r2SCAN+rVV10 predicts that the band of the rock of CH3 bonded to N (the higher in wavenumber of 2 such; 3 modes per cell) at the reacting site after the step O-H* + Hf(NEtMe)4 → O-Hf(NEtMe)3* + HNEtMe on (2×1)-reconstructed Ge(100) surface with each dimer capped by one OH and one H and all OH on the same side of the row (cell area 1.3 nm²) (remark: the product may have lower forms) has a harmonic wavenumber of the lowest mode in the band of 1230 cm^-1 and a highest harmonic frequency in the band of 1255 cm^-1.
TASK on r2SCAN+rVV10 geometries predicts that phosphorus-doped 2H-WSe2 (P63/mmc) at a doping level of 5.0×10²⁰ atoms/cm³ (1.56% Se-site substitution) (bulk layered structure, periodically repeated neutral impurities, r2SCAN+rVV10 lattice of the pure host, spin-orbit coupling not included) (remark: the same calculation in HSE06 missed its lab check; the sampled k-points may miss some valleys) has a hole optical effective mass of 0.915 m₀ and an unscreened plasma frequency of 0.871 eV.
DFT (r2SCAN) predicts that V_O–V_O in monoclinic hafnium oxide (most stable configuration of each charge state) (remark: not checked against measurements) has a relaxation volume ΔV_rel of the -1 charge state, Fermi energy at the valence band edge of -1.7 Å3 and a relaxation volume ΔV_rel of the -1 charge state, Fermi energy at the conduction band edge of -2.6 Å3.
DFT (r2SCAN) predicts that Mg at the coincidence interface of Cu(111) with Ti-terminated TiN(111) (most stable site, one solute atom per 0.66 nm², matched at 4:3 surface cells, rotated by 30°, TiN strained by -2.4% and -2.4%) (remark: an idealized interface, with no sites tried inside the TiN) has a distance between the magnesium solute and its closest copper neighbor of 2.54 Å, an atoms-in-molecules (AIM) charge of the Mg solute atom of 1.58 e, a Hirshfeld magnetic moment on the Mg solute atom of 0.00 Bohr magnetons and a Voronoi cell volume of the Mg solute of 12.3 Å3.
RPBE-D3//r2SCAN+rVV10 gives GaMe3 adsorbed on hydroxylated bixbyite In2O3(111), with 3.4 bridging OH per nm² (coverage 0.56 per nm², reacted: split into GaC2H6 (on O) and CH3 (on O), 1 Ga-C bond opened) (remark: not checked against measurements; electrons probably enter the slab's conduction band, so it's sensitive to the cell and method; other products may be lower) a reactive adsorption energy relative to the gas-phase molecule (negative = exothermic) of -1.52 eV.
transition-state theory on rev-vdW-DF2//r2SCAN+rVV10 predicts that the reaction tBuCOOH → C5H9O2* + H* (by C-H scission; tBuCOOH = pivalic acid) on bare (110) face of molybdenum (in-plane cell area 1.12 nm², pressure of the gas 10 Pa) (remark: this method missed its lab check on sticking probabilities; assumes that the H is carried off; with estimated vibrations) has a log10 of the net rate per site in s⁻¹ at 150 °C, ignoring competing reactions of 4.1, a log10 of the net rate per site in s⁻¹ at 250 °C, ignoring competing reactions of 4.3, a log10 of the net rate per site in s⁻¹ at 350 °C, ignoring competing reactions of 4.3 and a log10 of the net rate per site in s⁻¹ at 450 °C, ignoring competing reactions of 4.3.
HSE06 on r2SCAN geometries gives a recoiling C atom in C (Fd-3m) (bonded to 4 C, 184-atom cell at 0 K, kicked along [-1 -0.32 -0.49], 54° from pointing at a bonded neighbour, on a line that passes 0.4 Å from the C atom 2.9 Å ahead, one trajectory after a recoil of 42.8 eV) (remark: not checked against measurements) a maximum potential energy along the trajectory relative to the perfect crystal of 36.50 eV.
HISS predicts that SiO2/Si(001) interface with a nearby oxygen vacancy (in a-SiO2 3.1 Å from interface 2, at a site bound to 2 Si, Fermi energy at the Si valence-band edge, against the isolated O2 molecule) (remark: one site in one model; the defect moves or rebonds away from this site; not checked against measurements) has a formation energy of the -1 charge state of 9.03 eV and a formation energy of the -2 charge state of 11.73 eV.
rev-vdW-DF2//r2SCAN+rVV10 predicts that a neutral P atom on C's site in H-covered 4H-SiC(0001) (0.98 nm² cell) (remark: r2SCAN+rVV10 missed its lab check; a state is metallic, and so sensitive to the k-mesh) has a segregation energy from the sixth atomic layer to the second atomic layer (negative if favourable) of -0.55 eV and a segregation energy from the sixth atomic layer to the fourth atomic layer (negative if favourable) of -0.11 eV.
ωB97M-V with measured sublimation enthalpies predicts that the reaction 1/3 [CuCl]3(g) → Cu(s) + 1/2 Cl2(g) (remark: this method missed its lab check) has an enthalpy change of the reaction at 298 K of 0.92 eV.
r2SCAN-D4//ωB97X-D3(BJ) predicts that the gas-phase dissociative ionization e⁻ + HfCp2(NH2) → HfCp2⁺ + NH2 + 2 e⁻ (remark: not checked against measurements) has an E_th (thermochemical, 0 K) of 9.82 eV.
ωB97M(2)//PBE0-D3(BJ) predicts that the gas-phase reaction Ta(CH3)3Cl2 → Ta(CH3)Cl2 + C2H6 (remark: not checked against measurements; a ground state's spin is unsure) has a molar enthalpy of reaction at 298 K of 168.5 kJ/mol.
scalar-relativistic PBE0 gives a neutral Be atom interacting with a neutral V atom in vacuum (lowest state found, E(AB) − E(A) − E(B)) (remark: not checked against measurements) a V(r = 0.07 Å) of 11605.8 eV, a V(r = 0.1 Å) of 6849.6 eV, a V(r = 0.125 Å) of 4820.6 eV, a V(r = 0.15 Å) of 3567.7 eV, a V(r = 0.2 Å) of 2126.5 eV and a V(r = 0.25 Å) of 1344.9 eV.
DFT (r2SCAN) predicts that wurtzite GaN alloyed with Y at 33.3% of the cation sites (ε = -1% (biaxial), (0001) film, Ga32Y16N48 SQS supercell, collective wurtzite-to-wurtzite inversion via the layered-hexagonal geometry) has a switched charge density along c divided by two (P_s) of 111.3 μC/cm².
DD-r2SCAN gives H_i–P_Si in β-silicon nitride (total magnetic moment 0 μB for q = 0 and 1 μB for q = -1) (remark: it has rearranged away from the named sites; one charge is never the lowest (negative U)) a (1-/0) level relative to the valence band maximum of 4.99 eV and a (1-/0) level's depth below the conduction band minimum of 1.96 eV.
HSE06 ΔSCF predicts that a Si atom (bonded to 2 O at 1.62 to 1.65 Å, 1 Si at 2.37 Å and 1 Ge at 2.43 Å; 1.0 Å into the Si0.75Ge0.25 from the interface) in a stack of SiO2 on fully relaxed (001) Si0.75Ge0.25 (remark: atoms' shifts narrowly missed their lab check; one small model of the interface; the alloy is an ordered stand-in; the frozen core made Si's shifts 12% too large in test molecules) has a Si 2p binding energy shift relative to the average inside the Si0.75Ge0.25 layer of 2.02 eV.